Pt₄W (space group #87); DFT (PBEsol); bulk modulus B: 308 GPa
AsBi₄GaIn₄ (space group #44); PET-OMat-S (machine-learned potential); bulk modulus B: 33 GPa
NiRuSc₂ (space group #123); PET-OMAD-S (machine-learned potential); bulk modulus B: 123 GPa
AuI₃Rb₄ (space group #65); MACE-MPA-0 (machine-learned potential); bulk modulus B: 9 GPa
N₄V₃W (space group #25); DFT (PBEsol); bulk modulus B: 371 GPa
La₂Sb₂Si₃Sn (space group #69); PET-OMat-S (machine-learned potential); bulk modulus B: 62 GPa
Ga₂Rh₃Zn (space group #123); DFT (PBEsol); bulk modulus B: 211 GPa
CMo₂NTi₂ (space group #44); MACE-MPA-0 (machine-learned potential); bulk modulus B: 218 GPa
Nb3TaMo4 (space group P4/mmm); hybrid DFT (HSE06); bulk modulus B: 241 GPa
AuPSr₂ (space group #225); DFT (PBEsol); bulk modulus B: 51 GPa
ordered BeTe₀.₇₅S₀.₂₅ (space group #6); rVV10; bulk modulus B: 31 GPa
PPdSr (space group #109); hybrid DFT (HSE06); bulk modulus B: 81 GPa
HfMoPdTi (space group #216); PET-OMat-S (machine-learned potential); bulk modulus B: 162 GPa
GaAl2As3 (space group Immm); PET-OMAD-S (machine-learned potential); bulk modulus B: 78 GPa
C₄CaMg₃N₈ (space group #166); PET-OMAD-S (machine-learned potential); bulk modulus B: 93 GPa
Al₄GaInN₆ (space group #8); DFT (PBEsol); bulk modulus B: 185 GPa